Relaxed structures from a DFT study of interstitial F at the Lomer edge dislocation in Ge (Fd-3m)

They can include metastable forms and reference structures, such as a clean host or a free molecule. Learned potentials proposed many of the starting structures, and made any amorphous part.

The defect in the dipole's cell (FGe560, net moment 0.4 μB), relaxed in r2SCAN:
561
Lattice="19.962 -20.1924 -2.0262 19.9653 20.1924 1.9898 0 0 16.0607" pbc="T T T"
Ge 20.056 -18.034 -0.017
Ge 22.16 -16.59 -0.02
Ge 18.177 -16.549 -0.017
Ge 20.492 -12.272 -0.018
Ge 24.505 -12.273 -0.023
Ge 16.585 -12.217 -0.015
Ge 12.658 -12.091 -0.011
Ge 26.574 -10.851 -0.024
Ge 10.646 -10.766 -0.01
Ge 14.662 -10.768 -0.013
Ge 18.559 -10.798 -0.016
Ge 22.502 -10.823 -0.021
Ge 8.654 -6.775 -0.008
Ge 12.647 -6.774 -0.012
Ge 16.522 -6.611 -0.013
Ge 20.395 -6.496 -0.019
Ge 24.425 -6.463 -0.022
Ge 32.722 -6.357 -0.009
Ge 28.567 -6.318 -0.036
Ge 10.649 -5.476 -0.01
Ge 6.791 -5.266 -0.008
Ge 14.51 -5.266 -0.012
Ge 18.357 -5.058 -0.016
Ge 22.335 -5.034 -0.019
Ge 26.395 -4.963 -0.004
Ge 34.859 -4.965 -0.024
Ge 30.676 -4.849 0.04
Ge 9.403 -1.312 -0.009
Ge 11.894 -1.311 -0.01
Ge 5.645 -0.821 -0.004
Ge 15.647 -0.82 -0.014
Ge 1.618 -0.745 -0.001
Ge 19.662 -0.744 -0.015
Ge 23.673 -0.681 -0.005
Ge 37.514 -0.69 -0.031
Ge 33.415 -0.552 -0.01
Ge 27.685 -0.436 0.081
Ge 19.693 -19.443 1.99
Ge 22.339 -15.156 1.987
Ge 18.36 -15.132 1.991
Ge 20.398 -13.699 1.988
Ge 24.43 -13.738 1.985
Ge 16.516 -13.589 1.992
Ge 10.648 -9.429 1.998
Ge 14.664 -9.428 1.994
Ge 18.56 -9.403 1.992
Ge 22.501 -9.372 1.987
Ge 26.574 -9.345 1.981
Ge 30.613 -9.338 1.98
Ge 8.636 -8.105 2
Ge 12.66 -8.104 1.996
Ge 16.588 -7.982 1.994
Ge 20.49 -7.923 1.99
Ge 24.503 -7.924 1.989
Ge 28.588 -7.824 1.984
Ge 10.649 -4.174 1.998
Ge 6.877 -3.905 2
Ge 14.423 -3.904 1.996
Ge 18.17 -3.641 1.991
Ge 22.142 -3.603 1.989
Ge 26.237 -3.491 1.991
Ge 34.976 -3.497 1.979
Ge 30.623 -3.219 1.979
Ge 8.878 -2.599 1.998
Ge 12.421 -2.6 1.997
Ge 5.2 -2.218 2.003
Ge 16.099 -2.217 1.993
Ge 20.042 -2.149 1.991
Ge 24.047 -2.104 1.993
Ge 37.166 -2.11 1.974
Ge 28.202 -1.966 1.986
Ge 33.004 -1.976 1.985
Ge 8.28 1.971 2.002
Ge 13.014 1.972 1.996
Ge 4.113 2.113 2.006
Ge 17.173 2.117 1.992
Ge 21.181 2.167 1.994
Ge 36.07 2.222 1.978
Ge 25.105 2.267 2.021
Ge 28.829 2.606 1.982
Ge 32.374 2.586 1.973
Ge 10.646 3.241 1.999
Ge 6.308 3.497 2.002
Ge 14.98 3.501 1.995
Ge 19.082 3.612 1.992
Ge 23.042 3.673 1.999
Ge 26.824 3.911 1.985
Ge 34.378 3.894 1.974
Ge 30.608 4.172 1.979
Ge 8.625 7.826 2
Ge 12.673 7.825 1.998
Ge 16.754 7.921 1.994
Ge 20.759 7.931 1.99
Ge 24.666 7.985 1.986
Ge 28.598 8.103 1.982
Ge 10.65 9.333 2
Ge 14.687 9.34 1.998
Ge 18.752 9.376 1.992
Ge 22.694 9.403 1.987
Ge 26.594 9.426 1.984
Ge 24.746 13.583 1.984
Ge 16.856 13.729 1.997
Ge 20.876 13.698 1.99
Ge 22.912 15.135 1.987
Ge 18.94 15.158 1.991
Ge 20.054 -18.034 3.997
Ge 22.159 -16.59 3.994
Ge 18.177 -16.549 3.998
Ge 20.491 -12.272 3.997
Ge 24.505 -12.271 3.992
Ge 16.585 -12.218 4.001
Ge 12.659 -12.091 4.004
Ge 10.647 -10.766 4.005
Ge 14.663 -10.768 4.002
Ge 18.558 -10.798 3.999
Ge 22.501 -10.823 3.995
Ge 26.575 -10.847 3.99
Ge 8.652 -6.774 4.007
Ge 12.646 -6.773 4.003
Ge 16.521 -6.61 4.001
Ge 20.394 -6.496 3.997
Ge 24.425 -6.456 3.993
Ge 28.557 -6.304 3.988
Ge 32.665 -6.306 3.986
Ge 10.648 -5.475 4.005
Ge 6.788 -5.265 4.008
Ge 14.51 -5.266 4.003
Ge 18.357 -5.059 3.999
Ge 22.334 -5.036 3.996
Ge 26.394 -4.957 3.994
Ge 34.825 -4.959 3.985
Ge 30.607 -4.772 3.984
Ge 9.404 -1.311 4.006
Ge 11.895 -1.311 4.005
Ge 5.643 -0.821 4.011
Ge 15.652 -0.821 4.001
Ge 1.613 -0.746 4.014
Ge 19.676 -0.745 3.999
Ge 23.705 -0.688 3.999
Ge 37.503 -0.691 3.981
Ge 33.398 -0.551 3.987
Ge 27.81 -0.547 3.994
Ge 7.871 0.555 4.009
Ge 13.425 0.558 4.003
Ge 3.768 0.696 4.014
Ge 17.524 0.701 3.998
Ge 21.553 0.757 3.997
Ge 25.576 0.835 3.997
Ge 35.627 0.824 3.983
Ge 29.355 1.31 3.986
Ge 31.85 1.304 3.986
Ge 10.647 4.776 4.006
Ge 6.441 4.959 4.01
Ge 14.851 4.961 4.003
Ge 18.909 5.043 4
Ge 22.877 5.081 4.004
Ge 26.743 5.271 3.992
Ge 34.469 5.258 3.983
Ge 30.61 5.472 3.988
Ge 8.598 6.309 4.008
Ge 12.695 6.311 4.005
Ge 16.821 6.458 4.003
Ge 20.843 6.509 4
Ge 24.73 6.613 3.993
Ge 28.612 6.772 3.99
Ge 32.607 6.77 3.986
Ge 14.702 10.834 4.012
Ge 18.761 10.825 4
Ge 22.7 10.796 3.995
Ge 26.597 10.766 3.991
Ge 24.674 12.213 3.992
Ge 12.693 12.34 4.026
Ge 16.762 12.27 4.005
Ge 20.772 12.273 3.997
Ge 19.116 16.592 3.999
Ge 23.094 16.552 3.995
Ge 21.218 18.04 3.996
Ge 19.692 -19.442 6.004
Ge 22.34 -15.155 6.002
Ge 18.359 -15.132 6.006
Ge 20.397 -13.699 6.004
Ge 24.43 -13.737 5.999
Ge 16.516 -13.589 6.01
Ge 10.648 -9.429 6.013
Ge 14.663 -9.428 6.009
Ge 18.559 -9.403 6.007
Ge 22.5 -9.371 6.002
Ge 26.573 -9.343 5.997
Ge 30.609 -9.331 5.994
Ge 8.635 -8.105 6.015
Ge 12.659 -8.104 6.011
Ge 16.588 -7.982 6.009
Ge 20.488 -7.924 6.005
Ge 24.502 -7.922 6
Ge 28.584 -7.822 5.996
Ge 10.649 -4.174 6.013
Ge 6.876 -3.904 6.015
Ge 14.425 -3.904 6.011
Ge 18.173 -3.641 6.006
Ge 22.15 -3.602 6.002
Ge 26.257 -3.492 5.999
Ge 34.959 -3.493 5.99
Ge 30.61 -3.234 5.994
Ge 8.877 -2.599 6.013
Ge 12.421 -2.6 6.013
Ge 5.198 -2.219 6.018
Ge 16.101 -2.217 6.008
Ge 20.048 -2.152 6.005
Ge 24.06 -2.107 6.003
Ge 37.156 -2.11 5.986
Ge 28.228 -1.968 5.998
Ge 32.985 -1.971 5.991
Ge 8.28 1.972 6.016
Ge 13.015 1.972 6.01
Ge 4.112 2.113 6.021
Ge 17.176 2.116 6.005
Ge 21.189 2.162 6.003
Ge 25.134 2.233 6
Ge 36.069 2.223 5.99
Ge 28.828 2.599 5.995
Ge 32.378 2.593 5.994
Ge 10.647 3.241 6.013
Ge 6.308 3.497 6.017
Ge 14.983 3.5 6.009
Ge 19.088 3.609 6.005
Ge 23.061 3.655 6.002
Ge 26.825 3.905 5.997
Ge 34.382 3.898 5.993
Ge 30.606 4.168 5.995
Ge 8.624 7.827 6.015
Ge 12.67 7.828 6.012
Ge 16.754 7.92 6.012
Ge 20.757 7.935 6.004
Ge 24.668 7.984 6
Ge 28.6 8.103 5.997
Ge 10.647 9.336 6.015
Ge 14.688 9.338 6.018
Ge 18.75 9.378 6.007
Ge 22.695 9.402 6.001
Ge 26.595 9.426 5.999
Ge 24.742 13.584 5.999
Ge 16.836 13.74 6.009
Ge 20.867 13.701 6.004
Ge 22.905 15.135 6.002
Ge 18.926 15.159 6.006
Ge 20.056 -18.034 8.01
Ge 22.159 -16.589 8.008
Ge 18.177 -16.549 8.012
Ge 20.491 -12.272 8.012
Ge 24.505 -12.271 8.007
Ge 16.585 -12.217 8.017
Ge 12.658 -12.091 8.018
Ge 10.645 -10.766 8.02
Ge 14.662 -10.768 8.017
Ge 18.559 -10.798 8.015
Ge 22.501 -10.823 8.009
Ge 26.574 -10.847 8.004
Ge 8.652 -6.774 8.022
Ge 12.646 -6.773 8.018
Ge 16.521 -6.61 8.016
Ge 20.394 -6.496 8.011
Ge 24.425 -6.456 8.006
Ge 28.556 -6.303 8.004
Ge 32.665 -6.306 8
Ge 10.648 -5.476 8.021
Ge 6.788 -5.266 8.022
Ge 14.509 -5.266 8.018
Ge 18.357 -5.059 8.014
Ge 22.334 -5.036 8.009
Ge 26.394 -4.957 8.004
Ge 34.825 -4.959 7.995
Ge 30.607 -4.772 8.004
Ge 9.403 -1.311 8.021
Ge 11.895 -1.311 8.02
Ge 5.642 -0.822 8.026
Ge 15.652 -0.821 8.015
Ge 1.613 -0.746 8.027
Ge 19.677 -0.746 8.011
Ge 23.705 -0.688 8.007
Ge 37.503 -0.691 7.992
Ge 33.398 -0.552 7.995
Ge 27.81 -0.547 8.002
Ge 7.87 0.556 8.024
Ge 13.425 0.557 8.017
Ge 3.768 0.696 8.028
Ge 17.524 0.701 8.011
Ge 21.554 0.757 8.009
Ge 25.576 0.835 8.002
Ge 35.627 0.824 7.995
Ge 29.355 1.31 8.005
Ge 31.85 1.304 8.003
Ge 10.646 4.777 8.021
Ge 6.44 4.959 8.025
Ge 14.85 4.96 8.016
Ge 18.91 5.04 8.012
Ge 22.877 5.081 7.999
Ge 26.744 5.27 8.003
Ge 34.469 5.258 8.002
Ge 30.61 5.472 8.002
Ge 8.597 6.31 8.023
Ge 12.694 6.31 8.019
Ge 16.823 6.454 8.015
Ge 20.843 6.508 8.006
Ge 24.73 6.612 8.005
Ge 28.612 6.772 8.004
Ge 32.607 6.77 8
Ge 14.686 10.85 8.018
Ge 18.756 10.829 8.013
Ge 22.698 10.797 8.008
Ge 26.596 10.766 8.006
Ge 24.672 12.213 8.006
Ge 16.754 12.275 8.015
Ge 20.768 12.275 8.01
Ge 12.672 12.369 8.019
Ge 19.109 16.593 8.013
Ge 23.09 16.552 8.01
Ge 21.213 18.039 8.01
Ge 19.697 -19.44 10.018
Ge 22.339 -15.157 10.017
Ge 18.358 -15.133 10.021
Ge 20.397 -13.699 10.019
Ge 24.429 -13.738 10.014
Ge 16.515 -13.589 10.025
Ge 10.648 -9.43 10.028
Ge 14.663 -9.428 10.024
Ge 18.56 -9.402 10.022
Ge 22.5 -9.372 10.016
Ge 26.574 -9.345 10.014
Ge 30.613 -9.337 10.009
Ge 8.635 -8.105 10.03
Ge 12.659 -8.105 10.026
Ge 16.588 -7.982 10.023
Ge 20.489 -7.923 10.019
Ge 24.502 -7.924 10.012
Ge 28.587 -7.824 10.008
Ge 10.649 -4.174 10.028
Ge 6.876 -3.905 10.03
Ge 14.423 -3.904 10.026
Ge 18.17 -3.642 10.021
Ge 22.142 -3.604 10.015
Ge 26.236 -3.491 10.007
Ge 34.976 -3.497 10.001
Ge 30.622 -3.219 10.009
Ge 8.877 -2.599 10.028
Ge 12.42 -2.6 10.027
Ge 5.2 -2.218 10.033
Ge 16.098 -2.217 10.023
Ge 20.042 -2.15 10.019
Ge 24.046 -2.104 10.014
Ge 37.166 -2.11 9.999
Ge 28.201 -1.966 10.01
Ge 33.004 -1.975 9.997
Ge 8.279 1.972 10.031
Ge 13.013 1.972 10.024
Ge 4.112 2.113 10.035
Ge 17.172 2.116 10.018
Ge 21.181 2.166 10.013
Ge 36.069 2.222 10.001
Ge 25.104 2.267 9.978
Ge 28.829 2.605 10.01
Ge 32.373 2.585 10.015
Ge 10.646 3.241 10.028
Ge 6.308 3.497 10.032
Ge 14.98 3.5 10.024
Ge 19.083 3.61 10.02
Ge 23.041 3.673 10.004
Ge 26.823 3.91 10.01
Ge 34.378 3.894 10.011
Ge 30.608 4.171 10.011
Ge 8.623 7.827 10.029
Ge 12.67 7.827 10.025
Ge 16.753 7.92 10.019
Ge 20.759 7.93 10.015
Ge 24.665 7.984 10.012
Ge 28.598 8.102 10.011
Ge 10.646 9.337 10.026
Ge 14.686 9.339 10.018
Ge 18.751 9.375 10.018
Ge 22.693 9.402 10.014
Ge 26.593 9.425 10.013
Ge 24.742 13.584 10.014
Ge 16.835 13.74 10.022
Ge 20.867 13.701 10.018
Ge 22.905 15.135 10.017
Ge 18.926 15.159 10.019
Ge 30.672 -4.848 11.947
Ge 27.682 -0.436 11.916
Ge 20.055 -18.034 12.027
Ge 22.159 -16.59 12.024
Ge 18.177 -16.549 12.028
Ge 20.491 -12.272 12.027
Ge 24.505 -12.273 12.022
Ge 16.586 -12.216 12.031
Ge 12.658 -12.09 12.034
Ge 26.574 -10.85 12.019
Ge 10.645 -10.766 12.035
Ge 14.662 -10.768 12.032
Ge 18.559 -10.797 12.03
Ge 22.502 -10.824 12.024
Ge 8.653 -6.775 12.037
Ge 12.646 -6.774 12.033
Ge 16.521 -6.611 12.031
Ge 20.395 -6.496 12.027
Ge 24.425 -6.464 12.021
Ge 32.72 -6.354 11.996
Ge 28.565 -6.318 12.029
Ge 10.649 -5.476 12.036
Ge 6.79 -5.266 12.038
Ge 14.51 -5.266 12.033
Ge 18.356 -5.058 12.029
Ge 22.334 -5.034 12.024
Ge 26.394 -4.963 12.002
Ge 34.857 -4.965 12.004
Ge 9.403 -1.312 12.036
Ge 11.893 -1.312 12.035
Ge 5.645 -0.821 12.041
Ge 15.646 -0.821 12.03
Ge 1.618 -0.745 12.042
Ge 19.661 -0.745 12.025
Ge 23.672 -0.681 12.012
Ge 37.513 -0.69 12.004
Ge 33.415 -0.552 11.992
Ge 7.872 0.556 12.039
Ge 13.421 0.558 12.033
Ge 3.77 0.696 12.043
Ge 17.515 0.703 12.027
Ge 21.531 0.764 12.023
Ge 35.636 0.827 12.01
Ge 25.49 0.899 11.989
Ge 29.341 1.321 12.027
Ge 31.843 1.289 12.023
Ge 10.646 4.777 12.035
Ge 6.44 4.959 12.04
Ge 14.85 4.961 12.03
Ge 18.907 5.042 12.026
Ge 22.877 5.078 12.019
Ge 26.738 5.272 12.017
Ge 34.467 5.259 12.017
Ge 30.608 5.475 12.017
Ge 8.597 6.309 12.037
Ge 12.695 6.311 12.033
Ge 16.82 6.459 12.029
Ge 20.843 6.508 12.024
Ge 24.726 6.615 12.02
Ge 28.609 6.772 12.019
Ge 32.606 6.771 12.016
Ge 14.701 10.835 12.024
Ge 18.761 10.823 12.026
Ge 22.7 10.795 12.022
Ge 26.597 10.765 12.021
Ge 24.673 12.212 12.021
Ge 12.692 12.341 12.013
Ge 16.762 12.269 12.025
Ge 20.771 12.273 12.024
Ge 19.116 16.592 12.027
Ge 23.093 16.552 12.025
Ge 21.217 18.04 12.025
Ge 19.698 -19.441 14.036
Ge 22.339 -15.157 14.033
Ge 18.359 -15.133 14.037
Ge 20.397 -13.699 14.034
Ge 24.43 -13.739 14.03
Ge 16.516 -13.589 14.038
Ge 10.648 -9.43 14.043
Ge 14.664 -9.427 14.04
Ge 18.56 -9.402 14.037
Ge 22.501 -9.372 14.032
Ge 26.573 -9.351 14.028
Ge 30.619 -9.343 14.025
Ge 8.635 -8.105 14.045
Ge 12.66 -8.104 14.041
Ge 16.588 -7.981 14.039
Ge 20.49 -7.923 14.035
Ge 24.506 -7.925 14.03
Ge 28.592 -7.84 14.027
Ge 10.649 -4.174 14.043
Ge 6.879 -3.905 14.045
Ge 14.42 -3.904 14.041
Ge 18.158 -3.643 14.036
Ge 22.108 -3.606 14.032
Ge 26.123 -3.549 14.03
Ge 31.106 -3.534 14.024
Ge 35.07 -3.522 14.02
Ge 8.878 -2.599 14.044
Ge 12.419 -2.6 14.043
F 29.586 -2.284 14.028
Ge 5.205 -2.218 14.048
Ge 16.092 -2.216 14.039
Ge 20.023 -2.147 14.036
Ge 23.988 -2.083 14.034
Ge 37.215 -2.108 14.017
Ge 33.161 -1.972 14.02
Ge 27.666 -1.669 14.029
Ge 8.28 1.972 14.047
Ge 13.012 1.972 14.04
Ge 17.171 2.118 14.035
Ge 21.178 2.167 14.033
Ge 36.069 2.223 14.02
Ge 25.105 2.259 14.03
Ge 28.817 2.617 14.026
Ge 32.369 2.587 14.025
Ge 10.646 3.242 14.043
Ge 6.308 3.497 14.047
Ge 14.98 3.502 14.039
Ge 19.08 3.613 14.036
Ge 23.041 3.672 14.032
Ge 26.811 3.916 14.028
Ge 34.376 3.893 14.023
Ge 30.604 4.174 14.025
Ge 8.625 7.825 14.045
Ge 12.673 7.825 14.041
Ge 16.754 7.921 14.037
Ge 20.759 7.93 14.032
Ge 24.665 7.983 14.029
Ge 28.597 8.103 14.027
Ge 10.65 9.333 14.041
Ge 14.687 9.34 14.037
Ge 18.752 9.375 14.035
Ge 22.693 9.403 14.03
Ge 26.593 9.425 14.029
Ge 24.746 13.582 14.028
Ge 16.856 13.729 14.034
Ge 20.876 13.698 14.033
Ge 22.911 15.135 14.032
Ge 18.939 15.158 14.034
Ge 4.113 2.113 14.051
Ge 13.422 0.558 16.048
Ge 17.516 0.704 16.044
Ge 21.532 0.765 16.044
Ge 35.637 0.827 16.029
Ge 29.342 1.322 16.025
Ge 31.843 1.289 16.027
Ge 14.85 4.961 16.047
Ge 18.908 5.043 16.044
Ge 22.877 5.078 16.044
Ge 26.738 5.273 16.038
Ge 34.467 5.259 16.029
Ge 30.608 5.475 16.033
Ge 12.695 6.31 16.05
Ge 16.82 6.459 16.047
Ge 20.843 6.508 16.043
Ge 24.726 6.615 16.038
Ge 28.609 6.772 16.035
Ge 32.606 6.771 16.031
Ge 14.701 10.837 16.048
Ge 18.762 10.824 16.044
Ge 22.7 10.795 16.039
Ge 26.597 10.765 16.037
Ge 24.673 12.213 16.037
Ge 12.691 12.348 16.049
Ge 16.764 12.271 16.045
Ge 20.772 12.274 16.041
Ge 19.147 16.587 16.043
Ge 23.104 16.551 16.04
Ge 21.234 18.039 16.041
Ge 7.871 0.556 16.055
Ge 3.77 0.696 16.059
Ge 25.492 0.898 16.07
Ge 10.647 4.777 16.052
Ge 6.44 4.958 16.055
Ge 8.597 6.309 16.053
